r2SCAN gives Co3FeTi2 in R-3m, no. 166 a magnetisation of 0.71 T and a spin polarisation at Fermi level of -45 %.
r2SCAN predicts that gallogermanate iodide sodalite (Ga3Na4Ge3O12I) has a theoretical least direct gap of 3.53 eV and a theoretical band gap with spin-orbit coupling of 3.27 eV.
r2SCAN+U+rVV10 shifted to the HSE06 gap predicts that RbTl3Cr2Cl9 in P-3m1 has a theoretical onset above band gap of 0.02 eV, an onset of direct absorption at 10 per μm of 0.64 eV, a direct absorption at 589 nm of 0.13 per μm and an efficiency of an ideal solar cell 0.5 μm thick by direct absorption of 12.5 %.
r2SCAN gives MgMo2O7 in P21/c a hole mass (along c) of 10 m_e and a hole mass (along b) of 15 m_e.
r2SCAN+rVV10 predicts that Bi3SbSe3 in P21/m, no. 11 has a hole mass (along b) of 0.14 m_e, a hole mass (along c) of 0.24 m_e and a hole mass (normal to the bc plane) of 0.31 m_e.
r2SCAN predicts that Nb3N2 in R-3c, no. 167 has an absorption of a small sphere in water (400 to 700 nm) of 13 μm²/μm³ and an absorption of a small sphere in water (700 to 1350 nm) of 4.0 μm²/μm³.
r2SCAN predicts that Th2CmO6 in P-3m1, no. 164 has a mean Bader charge (Th) of 2.77 e, a mean Bader charge (Cm) of 2.34 e and a mean Bader charge (O) of -1.31 e.
r2SCAN+U+rVV10 predicts that Co(OH)2 in C2/m has a mean electron effective mass of 0.70 m_e.
r2SCAN predicts that Zn2GdLaAs2O2 in P4mm, no. 99 has a mean electron effective mass of 0.27 m_e.
r2SCAN+rVV10 gives C6H4Br2S3 in P21/c a band centre from the valence band top (filled shells, Br 4p) of -3.44 eV.
r2SCAN predicts that AuPd9Ti2 in P4/mmm, no. 123 has a states at the Fermi level of 0.47 per eV per atom.
r2SCAN predicts that MnRhAs in P4/nmm has a formation energy of -0.35 eV/atom.